Q: What does rev-vdW-DF2 give for HfPt3Se4Te4 (space group No. 156)?
A: The atomic volume is 24.3 Å³ per atom.